DFT results

r²SCAN predicts that Zr4In3 (P6/mmm, no. 191) has a spectral width of the indefinite-permittivity range of 0.00 eV and an average interband contribution to Im(ε) in the 800–2500 nm range of 39.
r²SCAN gives CrPt8Ga2 (C2/m, no. 12) a magnetization M of 0.00 μ_B/atom.
r²SCAN predicts that Nb3Mo2Mn (Cmmm, no. 65) has a main component V_zz of the EFG tensor at Mn of -0.99 ×10²¹ V/m², a (V_xx − V_yy)/V_zz at the Mn site of 0.03, a magnitude of C_Q(Mn) of 7.90 MHz and a Mn NQR frequency ν_NQR (highest line) of 2.37 MHz.
r²SCAN+U+rVV10 predicts that Pb2MnI6 (P-31m) has an abs(m_spin) on Mn (SOC) of 4.65 μB.
r²SCAN predicts that SrRu4B4 (P42/n, no. 86) has a Re(ε) at 633 nm of 8.4 and an ε_2 at 633 nm of 19.
r²SCAN+rVV10 gives C14H11CsO4 (C2/c) a convex hull distance ΔE_hull of 146 meV atom⁻¹, a cohesive energy per atom of 5.25 eV per atom and a crystal density of 1.90 g/cc.
r²SCAN gives Ta2Nb4Au3C3 (C2/c, no. 15) a PDOS(E_F) of tantalum 5d orbitals per eV per atom of Ta of 0.67, a PDOS(E_F) of niobium 4d orbitals per eV per atom of Nb of 0.76, a PDOS(E_F) of gold 5d orbitals per eV per atom of Au of 0.16 and a PDOS(E_F) of carbon 2p orbitals per eV per atom of C of 0.087.
HSE06 predicts that RuRhGaGe (F-43m, no. 216) has a calculated E_gap of 0.00 eV.